DFT results

PBEsol+D3 gives trigonal sulfur in P3221 (under biaxial strain of -0.75% in the (0001) plane) a lowest optical phonon frequency at Γ (imaginary shown as negative) of 18.76 cm^-1. PET-OMat-S+D3(BJ) (machine-learned potential) gives tetragonal Li2HgI4 in I-4 a lowest optical phonon frequency at Γ (imaginary shown as negative) of 30.88 cm^-1. PBE+D3 predicts that tetragonal GaAlBi2 in P-4m2 (fixed GaAlSb2 cell) has a lowest optical phonon frequency at Γ (imaginary shown as negative) of -61.44 cm^-1. PBE gives HfZrN2 in P4/mmm a lowest optical phonon frequency at Γ (imaginary shown as negative) of 174.1 cm^-1.